First-principles data

Formula; Theory; Remark; Static permittivity of the film's bulk crystal along the normal; Electronic permittivity of the film's bulk crystal along the normal
Fm-3m BaF2(111) on monolayer WSe2; r2SCAN+rVV10; this method missed its lab check; 7.33; 2.30
Ia-3 Y2O3(110) on Fm-3m Pt(110); r2SCAN+rVV10; this method missed its lab check; 12.5; 3.78
Si₂N₂O(110) (Cmc2₁)/WSi₂(001) (I4/mmm) interface; r2SCAN+rVV10; this method missed its lab check; 5.92; 3.20
P42/mnm TiO2(100), distorted by relaxation, on Fm-3m TiC(100); r2SCAN+rVV10; this method missed its lab check; 311; 6.61